DFT results

Within r2SCAN+rVV10, Rh5Bi8 [P2/m] is found to have a density ρ of 11.73 g/cc, an energy relative to competing phases of 35 meV/atom, a cohesive energy Ec of 4.00 eV atom⁻¹ and a DOS(EF) of 0.42 per eV per atom.
The (11-1) surface of tantalum vanadium oxide (TaVO4) [P2/c] (slab: large) was studied in the study of adsorption in HSE06 (starting from r2SCAN+rVV10's structures), where its HSE06-calculated hydrogen adsorption energy ΔE_H equals -0.20 eV.
Within PBEsol, ordered Ta2W9Sb0.5P0.5 [P4mm] is found to have a heat of formation of -0.07 eV atom⁻¹.
Within r2SCAN+rVV10, Cs7In8Sb8As3Te [P21] is found to have a bulk modulus of 21 GPa.
Within PET-MAD, the (0001) surface of cobalt platinum copper germanide (Co31Pt9Cu6Ge2) [P3m1] is found to have an adsorption energy of intact CH4 from a machine-learned potential, with geometries optimized by the same potential of -0.15 eV.
Within r²SCAN, YSiTe3 [R-3] is found to have a net spin moment of 0.00 μB/atom.
A neutral sulfur vacancy defect (VS) in Y3AsS3 [I4_132] (S-rich conditions) was studied in r²SCAN, where its E_form equals 4.38 eV.
Within rev-vdW-DF2, the (0001) surface of lutetium magnesium rhodium telluride (Lu2Mg2Rh3Te8) [R-3m] is found to have a work function φ of 5.04 eV.
Within r2SCAN+rVV10, with faces that a learned potential relaxed and DFT didn't, Cu3ZnScTe4 [P-43m] is found to have a 5 nm particle formation energy from slabs optimized with a machine learning potential rather than DFT of -0.335 eV atom⁻¹.
cesium lanthanum magnesium telluride (CsLaMgTe3) [Cmcm] was studied in r2SCAN+rVV10, where its average volume per atom equals 39.9 Å³ per atom.
RhTi23O48 [Cm] was studied in r2SCAN+U, where its density ρ equals 3.80 g/cc.
Within RPBE, the (0001) surface of Mg6Zr2C [P-3m1] (remark: on (0001), next to Mg) is found to have an E_ads(dissociated N2, adjacent fragments, RPBE) of -1.94 eV.
Within a search for hops corrected in HSE06 (with a learned potential, which alone relaxed some or all structures), tantalum molybdenum oxide (TaMoO4) [Cmmm] is found to have a 3D migration barrier of interstitial H (HSE06) of 1.41 eV.
Within HSE06, Rb2Ba22Si8O39 [P4/m] is found to have a theoretical electronic band gap of 3.53 eV.
tungsten selenide (WSe2) [P6_3/mmc] (anion: Se) was studied in HSE06+D3, where its ΔE_rxn for hydrolytic decomposition yielding H2Se equals 1.04 eV per H₂O.
ordered Rb0.25Li0.75O [C2/m] was studied in r²SCAN, where its net spin moment equals 0.00 μB/atom.
HfOSe [P213] was studied in r2SCAN+rVV10, where its modulus of rigidity (G) equals 62 GPa and its modulus of elasticity in tension equals 164 GPa.
Within r²SCAN, an Ag2Zn3SiO6(10-10) slab [P31m] is found to have an ionization energy of 5.38 eV.
Within HSE06, Na2MgSiTe4 [I-4] is found to have an average volume per atom of 34.8 Å³ per atom.
Within r2SCAN+rVV10, K2PbSnIBrCl4 [P-1] is found to have a density ρ of 3.77 g/cc, an energy relative to competing phases of 45 meV/atom and a cohesive energy Ec of 3.19 eV atom⁻¹.
Within r²SCAN, ordered Na0.5Li1.5O [P4/nmm] is found to have an average volume per atom of 8.9 Å³ per atom.
indium selenide (InSe) [C2/c] (without spin polarization) was studied in r2SCAN+rVV10, where its density ρ equals 5.46 g/cc and its cohesive energy Ec equals 3.20 eV atom⁻¹. In the lab, InSe (phase not stated) shows a density of 5.55 g/cm³.
Hydrogen at an interstitial site (H_i) in niobium nitride (Nb3N5) [Cmcm] was studied in r²SCAN (remark: in a cell of 32 atoms), where its binding energy of an extra hydrogen atom to the host lattice equals -0.15 eV and its relaxation volume of one H interstitial equals 1.6 Å³.
A neutral aluminum vacancy defect (VAl) in sodium magnesium aluminum telluride (NaMgAl13Te20) [P1] (Al-rich conditions) was studied in r2SCAN+rVV10, where its E_form equals 0.92 eV.